Computed values

- bare Mo(110), reaction Si(OH)(OtBu)3 → Si(OH)(OtBu)2* + OtBu* (Si(OH)(OtBu)3 = tris(tert-butoxy)(hydroxy)silane) at a full inhibitor layer of aniline (bound by aniline → C6H6N* + ½ H2; 2.6 per nm²), 1.54 nm² cell: rev-vdW-DF2//r²SCAN+rVV10 (remark: not checked against measurements; from a constrained structure, not a true saddle) ETS − E(separated reactants) 4.20 eV, reaction barrier from the adsorbed state 5.04 eV, shift of the transition-state energy by the inhibitor, inhibited less uninhibited surface, each at its best site 5.61 eV
- (0001) surface of wurtzite CoO bearing 5.7 bridging OH groups per square nanometre, representing cobalt native oxide, H2O adsorbed on a full inhibitor layer of butanethiol (bound by BuSH + OH* → C4H9S* + H2O; 5.7 per nm²), 1.40 nm² surface unit cell, gas-phase pressure of 10 Pa: transition-state theory on r²SCAN+rVV10 (remark: this method missed its lab check on layers' densities and losses; includes a rearrangement of the surface; may be too slow, as its settled product isn't used) log10 θ_mol,eq (fractional, non-reactive) at 250 °C -10.7
- clean Ru(0001), reaction Ru(acac)3 → C15H20O6Ru* + H* (by C-H scission; Ru(acac)3 = tris(acetylacetonato)ruthenium) at a full inhibitor layer of acetic acid (bound by AcOH → C2H3O2* + ½ H2; 7.6 per nm²), 1.57 nm² surface unit cell, gas-phase pressure of 10 Pa: transition-state theory on r²SCAN+rVV10 (remark: not checked against measurements; a higher saddle may lie on the way; the inhibitors move aside, over an unknown barrier; with estimated vibrations) Arrhenius Ea of the reaction from the adsorbed state at 250 °C 2.58 eV, log10 of the first-order pre-exponential factor for reaction of the adsorbed species in s⁻¹ at 250 °C 9.0, log k (base 10, k in s⁻¹) for the surface reaction from the adsorbed state at 250 °C -15.9, lg of the reactive collision probability at the surface at 250 °C -30.6
- Si(100)-(2×1), with one H on each dimer atom, carrying the product of Si-H* + Ru(tmm)(CO)3 → Si-Ru(CO)3(tmm·H)*, reaction Ru(CO)3(tmm·H)* + H2 → RuH(CO)3* + tmm·H2, 1.18 nm² surface unit cell, gas-phase pressure of 10 Pa: transition-state theory on r²SCAN+rVV10 (remark: not checked against measurements; the precursor's own reaction is doubtful) log10 of the rate coefficient for desorption of the gaseous product in s⁻¹ at 250 °C 7.3, lg of the reactive collision probability at the surface at 250 °C -13.4
- bare TiN(100) surface, reaction [C8H17O3P]H* + MoCl5 → [C8H17O3P]MoCl4* + HCl at a full inhibitor layer of octylphosphonic acid (bound by OctPO3H2 → PC8H18O3* + ½ H2; 5.0 per nm²), simulation cell cross-section 1.78 nm²: r²SCAN+rVV10 H–Cl distance between the reacting atoms in the transition state 1.59 Å, Mo–O distance between the reacting atoms in the transition state 2.50 Å, O–H distance between the reacting atoms in the transition state 1.14 Å, Mo–Cl distance between the reacting atoms in the transition state 3.14 Å
- bare Cu(111), reaction [C5H7O2]* + Ru(PhEt)(Et-chd) → [C5H7O2]Ru(PhEt)* + Et-chd (Ru(PhEt)(Et-chd) = (1-ethyl-1,4-cyclohexadiene)(ethylbenzene)ruthenium) at a full inhibitor layer of acetylacetone (enol) (bound by Hacac → C5H7O2* + ½ H2; 2.7 per nm²), less one molecule per cell,, 1.48 nm² cell: optB88-vdW//r²SCAN+rVV10 (remark: not checked against measurements) ΔE, separated reactants → separated products -0.42 eV
- clean Rh(111), reaction Hf(NMe2)4 → C8H23HfN4* + H* (by C-H scission; Hf(NMe2)4 = tetrakis(dimethylamido)hafnium) at a full inhibitor layer of aniline (bound by aniline → C6H6N* + ½ H2; 3.0 per nm²), simulation cell cross-section 0.99 nm²: r²SCAN+rVV10 (remark: r2SCAN+rVV10's magnetism here may be an artefact) C–H distance between the reacting atoms in the transition state 2.05 Å, H–Rh distance between the reacting atoms in the transition state 1.63 Å, C–Rh distance between the reacting atoms in the transition state 3.61 Å
- amorphous HfO2 with 6.7 OH/nm², reaction HfI4 → HfI4* (between the inhibitors) at a full inhibitor layer of (dimethylamino)trimethylsilane (bound by SiMe3(NMe2) + H* → SiC3H9* + C2H7N; 2.5 per nm²), less one molecule per cell,, 1.19 nm² surface unit cell, gas-phase pressure of 10 Pa: transition-state theory on rev-vdW-DF2//r²SCAN+rVV10 (remark: not checked against measurements; a higher saddle may lie on the way; a lower path may exist; from a constrained structure, not a true saddle; one patch of a glass that a learned potential made; the top may be a constrained point on the way into the layer; with estimated vibrations) log k (base 10, k in s⁻¹) for the surface reaction from the adsorbed state at 250 °C 5.3